crystal; space group; case; functional; electronic density of states near the Fermi level (within about 0.2 eV) [states/eV per atom]
ZrWSe2Te2; P-3m1; -; rev-vdW-DF2; 0.531
Au3Li7; C2/m; at the lattice parameters of Au3Ag7; HISS; 0.322